Simulation summary

With DFT (r2SCAN), we obtain for barium hexafluoridorhodate(IV) [R-3] an energy of formation of -2.76 eV/atom.
With r2SCAN+rVV10, we obtain for InGa<sub>2</sub>As<sub>3</sub> [Cc] an energy of formation of -0.40 eV/atom.
With r2SCAN+rVV10, we obtain for GeSb<sub>4</sub>Se<sub>7</sub> [P-3m1] an energy of formation of -0.26 eV/atom.
With r2SCAN+U, we obtain for FeScF6 [R-3] an energy of formation of -3.45 eV/atom.
Calculations on Li<sub>8</sub>N<sub>2</sub>Se [I4<sub>1</sub>md] with DFT (r2SCAN) yield an energy of formation of -0.72 eV/atom.
With DFT (r2SCAN), we obtain for SrAu2(SO4)4 [Fddd] an energy of formation of -1.36 eV/atom.
Calculations on Sr<sub>2</sub>FeO<sub>3</sub>Br [P4/nmm] with r2SCAN+U+rVV10 yield an energy of formation of -2.58 eV/atom.
With DFT (r2SCAN), we obtain for aluminum orthophosphate [I-4] an energy of formation of -2.85 eV/atom. Measurements on AlPO4 (phase not stated) find a formation enthalpy of -1733.8 kJ/mol (single crystal, 298 K).